Calculations on As-site Nb (Nb_As) in monoclinic arsenic selenide in P2₁/c (Wyckoff position 4e, coordinated by 3 Se at 2.43 Å on average) with r²SCAN+rVV10 yield a dNN(Nb–Se) at q = +2 of 2.35 angstrom, a displacement of Nb from the lattice site in charge state +2 of 0.63 angstrom, a dNN(Nb–Se) at q = +1 of 2.44 angstrom, a displacement of Nb from the lattice site in charge state +1 of 0.66 angstrom, a dNN(Nb–Se) at q = 0 of 2.48 angstrom and a displacement of Nb from the lattice site in charge state 0 of 0.51 angstrom.
Calculations on Cd-site Nb (Nb_Cd) in wurtzite cadmium selenide with DD-RSH-CAM yield a dNN(Nb–Se) at q = +3 of 2.41 angstrom, a displacement of Nb from the lattice site in charge state +3 of 0.02 angstrom, a dNN(Nb–Se) at q = +2 of 2.47 angstrom, a displacement of Nb from the lattice site in charge state +2 of 0.02 angstrom, a dNN(Nb–Se) at q = +1 of 2.54 angstrom and a displacement of Nb from the lattice site in charge state +1 of 0.03 angstrom.